According to RPBE//rev-vdW-DF2, Mo(CO)₆(ads) on Si-terminated t-MoSi₂(112) (Cl precoverage = 2.4 nm⁻²) (surface cell area 1.65 nm²) (remark: the same calculation in rev-vdW-DF2 missed its lab check on clean surfaces) has a binding energy to the surface (negative if bound) of 0.46 eV.
According to rev-vdW-DF2//r2SCAN+rVV10, SOCl<sub>2</sub> adsorbed on the fluorinated m-HfO<sub>2</sub>(-111) surface with a surface F density of 18.3 nm⁻² (associative (non-dissociative) adsorption at 0.76 nm⁻²) (remark: not checked against measurements; the surface is metastable, as it has a lower form; a bond of the surface opens) has a ΔE<sub>ads</sub> (negative means binding) of -0.55 eV.
According to r2SCAN+rVV10, adsorbed AlCl₃ on fluorinated bixbyite-phase In₂O₃(111) with a bridging F density of 3.4 nm⁻² (molecular adsorption, coverage 0.56 nm⁻²) (remark: not checked against measurements; counts from the monomer, though the vapour can be largely dimers; a bond of the surface opens) has a ΔE<sub>ads</sub> (negative means binding) of -2.86 eV.
At the rev-vdW-DF2 level, CH<sub>3</sub>N(CH<sub>3</sub>)CH<sub>2</sub>C(CH<sub>3</sub>)O adsorbed on Al-terminated theta-CuAl<sub>2</sub>(001) (remark: this method missed its lab check) shows a binding energy to the surface (negative if bound) of -2.92 eV and a formation energy w.r.t. CH<sub>4</sub>(g) + H<sub>2</sub>O(g) + NH<sub>3</sub>(g) + H<sub>2</sub>(g) of 2.50 eV.
At the r2SCAN+rVV10//rev-vdW-DF2 level, H<sub>2</sub>O surface species on a CoSi<sub>2</sub>(111) slab with silicon termination (remark: the same calculation in rev-vdW-DF2 missed its lab check) shows a binding energy to the surface (negative if bound) of -0.46 eV.
According to optB88-vdW//rev-vdW-DF2, Al(EtCp)Cl2 adsorbed on Al-terminated RuAl(100) (remark: the same calculation in rev-vdW-DF2 missed its lab check) has a binding energy to the surface (negative if bound) of -2.61 eV and a formation energy referenced to solid Al and gas-phase CH<sub>4</sub>, HCl and H<sub>2</sub> of 1.87 eV.
At the RPBE-D3//r2SCAN+rVV10 level, O2 adsorbed on hydroxylated wurtzite ZnO(10-10), with 3.0 terminal OH, 3.0 bridging OH and 3.0 H2O per nm² (coverage 0.75 per nm², intact) (remark: not checked against measurements) shows a ΔE<sub>ads</sub> (negative means binding) of -0.13 eV.
According to vdW-DF2, (3-dimethylaminopropyl)dimethylindium adsorbed on bare Cu(111) (associative (non-dissociative) adsorption at 1.14 nm⁻²) (remark: the same calculation in r2SCAN+rVV10 missed its lab check; partly dissociated, with a bond stretched by over 18%; at best metastable, as a reacted form is lower in r2SCAN+rVV10) has a ΔE<sub>ads</sub> (negative means binding) of -0.59 eV.
According to r2SCAN+rVV10, HfCp(NMe2)3 adsorbed on amorphous SiO2 with 2.1 OSiMe3 and 2.1 OH per nm² (associative (non-dissociative) adsorption at 0.69 nm⁻²) (remark: not checked against measurements; one small patch, and a learned potential made the glass; the surface is metastable, as it has a lower form) has a ΔE<sub>ads</sub> (negative means binding) of -0.81 eV.
At the ωB97M-V//r2SCAN+rVV10 level, fluorine adatom on the clean GaP (110) surface (θ = 0.80 nm⁻²) (remark: the same calculation in r2SCAN+rVV10 missed its lab check) shows a ΔE<sub>ads</sub> (negative means binding) of -3.40 eV and an adsorption energy using one-half the total energy of free F<sub>2</sub> as the zero of -2.59 eV.
According to rev-vdW-DF2//r2SCAN+rVV10, Ti(OiPr)4 adsorbed on 4H-SiC(0001), with one H on each top Si atom (coverage 0.64 per nm², intact) (remark: not checked against measurements) has a ΔE<sub>ads</sub> (negative means binding) of -0.72 eV.
At the r2SCAN+rVV10//rev-vdW-DF2 level, SiH<sub>4</sub> surface species on a NiSi<sub>2</sub>(111) slab with silicon termination (remark: the same calculation in rev-vdW-DF2 missed its lab check) shows a binding energy to the surface (negative if bound) of -0.20 eV.